DFT results

We ran r²SCAN+rVV10 on the TiN/Al₀.₆₇Sc₀.₃₃N/TiN stack in short circuit ((0001)-oriented wurtzite film, Ti-terminated (111) electrodes) (8 cation planes thick, ordered alloy with zigzag chains of the rarer cation, rock-salt TiN strained to fit the film, single domain, with Mg in place of all the outermost cations at its top interface, polarized toward the top interface) (remark: not checked against measurements) and found that its mean out-of-plane polar cation-anion offset in the bulk is 0.50 Å.
We ran r²SCAN+rVV10 on the short-circuited Mo(110)/Pca2_1-Hf₀.₅Zr₀.₅O₂(001)/Mo(110) heterostructure (8 cation planes thick, ordered alloy, bcc Mo strained to fit the film, abrupt single-domain model, polarization relative to cubic fluorite, Ru replacing the metal in the top electrode's first plane, P pointing toward the top interface) (remark: not checked against measurements) and found that its mean out-of-plane polar cation-anion offset in the bulk is 0.29 Å.